DFT results

platinum monosilicide (PtSi) [Pnma], freestanding 1.68-nm-thick (100)-oriented thin film, atomic layers: 24, termination: Si on Pt (both surfaces), as-cut outer layer spacing: 0.96 Å | r2SCAN (remark: not checked against measurements) | energy per atom relative to the bulk crystal at 0 K 0.176 eV atom⁻¹ | excess energy per unit nominal surface area at 0 K 1.57 J m-2
tantalum mononitride (TaN) [Fm-3m], freestanding 0.44-nm-thick (100)-oriented thin film, 2-atomic-layer-thick film | RPBE on rescaled r2SCAN geometries (remark: not checked against measurements) | energy per atom relative to the bulk crystal at 0 K 0.219 eV atom⁻¹ | excess energy per unit nominal surface area at 0 K 0.71 J m-2
Al3Hf [I4/mmm], freestanding 0.47-nm-thick (112)-oriented thin film, D0₂₂ structure, 2 atomic layers | PBEsol on rescaled r2SCAN geometries (remark: not checked against measurements) | energy per atom relative to the bulk crystal at 0 K 0.680 eV atom⁻¹ | excess energy per unit nominal surface area at 0 K 1.51 J m-2
Al3Ir [P63/mmc], freestanding NW (wire axis ∥ [0001], D = 0.98 nm), wire stoichiometry Al28Ir10, 38 atoms in the 1D unit cell | r2SCAN (remark: not checked against measurements; partly reconstructed from the ideal cut; magnetic here, unlike the bulk, perhaps spuriously) | formation energy per atom relative to the bulk compound at 0 K (chemical potential of excess atoms taken from iridium metal) 0.623 eV atom⁻¹ | excess energy per unit nominal surface area at 0 K with metallic iridium as the reference for surplus atoms 1.60 J m-2
platinum dialuminide (PtAl2) [Fm-3m], freestanding NW (wire axis ∥ [100], D = 1.15 nm), wire stoichiometry Al24Pt12, 36 atoms in the 1D unit cell | PBEsol on rescaled r2SCAN geometries (remark: not checked against measurements; partly reconstructed from the ideal cut) | energy per atom relative to the bulk crystal at 0 K 0.628 eV atom⁻¹ | excess energy per unit nominal surface area at 0 K 1.70 J m-2
tantalum monocarbide (TaC) [Fm-3m], freestanding NW (wire axis ∥ [111], D = 0.43 nm), wire stoichiometry Ta5C5, 10 atoms in the 1D unit cell | PBEsol on rescaled r2SCAN geometries (remark: not checked against measurements; partly reconstructed from the ideal cut; run without spin, though it may be magnetic) | energy per atom relative to the bulk crystal at 0 K 2.454 eV atom⁻¹ | excess energy per unit nominal surface area at 0 K 3.82 J m-2
niobium disilicide (NbSi2) [P6222], freestanding NW (wire axis ∥ [10-10], D = 0.97 nm), wire stoichiometry Nb14Si28, 42 atoms in the 1D unit cell | RPBE on rescaled r2SCAN geometries (remark: not checked against measurements) | energy per atom relative to the bulk crystal at 0 K 0.684 eV atom⁻¹ | excess energy per unit nominal surface area at 0 K 1.79 J m-2
ScAl [Pm-3m], freestanding 4.06-nm-thick (110)-oriented thin film, 17-atomic-layer-thick film | RPBE on rescaled r2SCAN geometries (remark: not checked against measurements) | energy per atom relative to the bulk crystal at 0 K 0.069 eV atom⁻¹ | excess energy per unit nominal surface area at 0 K 1.14 J m-2
TiN [Fm-3m], free-standing 1.26 nm diameter [111] nanowire, 96 atoms per repeat, as Ti48N48 | PBEsol on rescaled r2SCAN geometries (remark: not checked against measurements) | energy per atom relative to the bulk crystal at 0 K 0.577 eV atom⁻¹ | excess energy per unit nominal surface area at 0 K 3.10 J m-2
Os2Al3 [I4/mmm], freestanding NW (wire axis ∥ [100], D = 1.34 nm), wire stoichiometry Al19Os13, 32 atoms in the 1D unit cell | r2SCAN (remark: not checked against measurements; magnetic here, unlike the bulk, perhaps spuriously) | formation energy per atom relative to the bulk compound at 0 K (chemical potential of excess atoms taken from osmium metal) 0.663 eV atom⁻¹ | excess energy per unit nominal surface area at 0 K with metallic osmium as the reference for surplus atoms 2.60 J m-2
nickel (Ni) [Fm-3m], freestanding NW (wire axis ∥ [110], D = 0.61 nm), periodic cell containing 7 atoms | r2SCAN on rescaled PBEsol geometries (remark: not checked against measurements) | energy per atom relative to the bulk crystal at 0 K 1.112 eV atom⁻¹ | excess energy per unit nominal surface area at 0 K 2.61 J m-2
rhenium (Re) [P63/mmc], freestanding NW (wire axis ∥ [2-1-10], D = 1.25 nm), periodic cell containing 23 atoms | RPBE on rescaled r2SCAN geometries (remark: not checked against measurements) | energy per atom relative to the bulk crystal at 0 K 0.890 eV atom⁻¹ | excess energy per unit nominal surface area at 0 K 2.98 J m-2
Pt2Al3 [P-3m1], free-standing 2.99 nm thick (10-10) film, 25 atomic layers, both faces Al-terminated | r2SCAN (remark: not checked against measurements) | formation energy per atom relative to the bulk compound at 0 K (chemical potential of excess atoms taken from aluminum metal) 0.091 eV atom⁻¹ | excess energy per unit nominal surface area at 0 K with metallic aluminum as the reference for surplus atoms 1.37 J m-2
dimolybdenum nitride (Mo2N) [I41/amd], freestanding 1.19-nm-thick (001)-oriented thin film, 18-atomic-layer-thick film | r2SCAN (remark: not checked against measurements) | energy per atom relative to the bulk crystal at 0 K 0.230 eV atom⁻¹ | excess energy per unit nominal surface area at 0 K 1.83 J m-2
Nb3Al [Pm-3n], free-standing 0.59 nm diameter [100] nanowire, 8 atoms per repeat, as Al2Nb6 | RPBE on rescaled r2SCAN geometries (remark: not checked against measurements) | energy per atom relative to the bulk crystal at 0 K 1.549 eV atom⁻¹ | excess energy per unit nominal surface area at 0 K 2.04 J m-2
zirconium disilicide (ZrSi2) [Cmcm], freestanding 0.99-nm-thick (010)-oriented thin film, atomic layers: 6, termination: Si on Zr (both surfaces), as-cut outer layer spacing: 2.14 Å | PBEsol on rescaled r2SCAN geometries (remark: not checked against measurements) | formation energy per atom relative to the bulk compound at 0 K (chemical potential of excess atoms taken from silicon in the diamond structure) 0.406 eV atom⁻¹ | nominal-area surface energy γ (0 K, excess atoms at the chemical potential of bulk Si in the diamond structure) 1.96 J m-2